compound & symmetry & functional & remark & net magnetic moment [μB per atom] \\
\hline
UO2(ClO4)2 & P-1 & r2SCAN+rVV10 & - & 0.00 \\
Zn6In5GaAs6Te6 & Pm & r2SCAN+rVV10 & - & 0.00 \\
thallium(I) orthovanadate & P6_3 & r2SCAN+rVV10 & - & 0.00 \\
Ga3Al5Ge6SiAs9 & Cm & DFT (r2SCAN) & - & 0.00 \\
Ce2HfO5 & C2/c & DFT (r2SCAN) & the magnetic order is undecided & 0.25 \\
Mn5GaN2 & Cmmm & DFT (r2SCAN) & - & 0.00 \\
K16Mg15AlTe16SCl15 & P1 & r2SCAN+rVV10 & - & 0.00 \\
Ta3VSb12O32 & P1 & HSEsol & - & 0.00 \\
ordered Mg0.8Zn0.2O & I4/m & hybrid DFT (HSE06) & - & 0.00 \\
Sc2HfC2Bi2 & R-3m & r2SCAN+rVV10 & - & 0.00 \\
Sc2WRe5N12 & Amm2 & DFT (r2SCAN) & - & 0.00 \\
Y8AuSc7O16(O2)8 & Cm & DFT (r2SCAN) & - & 0.00 \\
KTi3N4 & P63/mmc & DFT (r2SCAN) & - & 0.00 \\
Ta4Ru3Pd2 & I4/mmm & DFT (r2SCAN) & - & 0.00 \\
Au2TeBr6 & R-3 & r2SCAN+rVV10 & - & 0.00 \\
Y4ZrSi3 & I4/mcm & DFT (r2SCAN) & - & 0.49 \\